| Formula | Space group | Case | Functional | Remark | Result |
|---|---|---|---|---|---|
| TaMoIr2 | P4/mmm | Mn substituting for Ir, 1 in 16 | MACE-MPA-0 (machine-learned potential) | - | substitution energy E_sub 1.14 eV |
| Sn₄ZrHf₂Au₄ | I4̄2m | neutral gold self-interstitial (Auᵢ), calculated in a cell of 33 atoms | r2SCAN | doubtful: the result may have an error that comes from the set-up or the analysis | largest displacement of a host atom 2.670 Å |
| BiCuSrSe₃ (010) surface | P2₁/m | 6.1-Å-thick slab | HISS+SOC | - | conduction band minimum below the vacuum level 4.10 eV |
| VTaAg₄P₂O₁₂ | Cm | - | PET-MAD-S 1.6 (machine-learned potential) | - | frequency of the highest optical mode at Γ in the computed cell 1051 cm-1 |
| Ni₅As₂ (010) surface | Ibam | 11.2-Å-thick slab | LDA | - | workfunction 4.74 eV |
| Fr₅HF₄ (110) surface | I4/m | 13.7-Å-thick slab | HSE12+SOC | - | calculated bandgap 3.27 eV |
| MoNb₂Se₆ | C2/m | atomically thin sheet, 2 ML | HSE06+D3(BJ) | - | mean density of states in a window of roughly ±0.2 eV centred on EF 0.196 states/eV per atom |
| CoCuInSb | Pmn21 | - | vdW-DF3-opt2 | - | calculated bandgap 0.00 eV |
| Al₂Ga₃Y (101̄0) surface | P3̄m1 | 7.8-Å-thick slab | r2SCAN+SOC | - | calculated bandgap 0.00 eV |
| Ca3SiO | Imma | In substituting for Ca (11-fold site), 1 in 18 | PBEsol+D3(BJ) | doubtful | total spin magnetic moment of the cell 0.357 μB; maximum spin magnetic moment on a single atom 0.051 μB |
| PaCl₄ (001) surface | I4₁/amd | 9.4-Å-thick slab | HISS | - | ionisation energy 7.11 eV |
| hcp Sn (0001) surface | - | 21.3-Å-thick slab | r2SCAN | - | mean density of states in a window of roughly ±0.2 eV centred on EF 0.543 states/eV per atom |
| Al₃NiY₃Ge₂ (101̄0) surface | P6̄2m | 17.9-Å-thick slab | r2SCAN+rVV10 | - | γ_surf 1.34 J/m² |
| GdVO4 | I41/amd | (100) surface, 3.6 Å film | HSE06 | - | maximum spin magnetic moment on a single atom 6.927 μB |
| orthorhombic SiSe₂ | - | platinum-on-silicon substitution (Pt_Si), sublattice concentration 1/12 | HSE06+D3(BJ) | doubtful: it includes the strain energy of another functional's geometry | substitution energy E_sub 2.67 eV |
| Mg2IrZn2 | C2/c | (001) surface, 9.9 Å film | r2SCAN | - | workfunction 3.96 eV |
| CrLaAs₂ (112̄0) surface | R3̄m | 4.0-Å-thick slab | r2SCAN | - | avg. NN distance rNN 2.568 Å; z_max − z_min of the slab's atomic positions 2.248 Å; shortest nearest-neighbor distance 2.455 Å |
| Zn₃Mg₂SSe₄ | Imm2 | copper-on-magnesium substitution (Cu_Mg) (next to 4 Se), sublattice concentration 1/10 | HSE06 | - | substitution energy E_sub 2.97 eV |
| In4SbSe3 | I4/mmm | (100) surface, 11.8 Å film | HSE06 | - | mean density of states in a window of roughly ±0.2 eV centred on EF 0.285 states/eV per atom |
| CuLaBaO₄ | I4mm | cadmium-on-copper substitution (Cd_Cu), sublattice concentration 1/5 | AM05 | doubtful: it includes the strain energy of another functional's geometry | substitution energy E_sub 0.28 eV |
| In3Al2N3P2 | Cm | (010) surface, 7.2 Å film | r2SCAN+rVV10 | - | conduction band minimum below the vacuum level 4.14 eV |
| Cu₅Ag₂ (100) surface | I4/mmm | 4.1-Å-thick slab | PBEsol | - | mean density of states in a window of roughly ±0.2 eV centred on EF 0.296 states/eV per atom |
| alpha-FeSi₂ | - | platinum-on-silicon substitution (Pt_Si), 6.25% Pt-doped | r2SCAN | - | a-axis length 2.680 Å; c 5.194 Å; ⟨dNN⟩ (dopant site, 5-fold coordination) 2.514 Å; change in cell volume per atom 1.690 % |
| B5As3Sb2 | C2 | (100) surface, 3.9 Å film | r2SCAN | - | avg. NN distance rNN 1.966 Å; z_max − z_min of the slab's atomic positions 3.623 Å; shortest nearest-neighbor distance 1.550 Å |